crystal & symmetry & method & remark & surface energy [J/m²] \\
\hline
(100) AgCuSe$_{2}$ surface & P2$_{1}$/c, monoclinic & DFT-r2SCAN & perhaps lowered by a distortion & 0.29 \\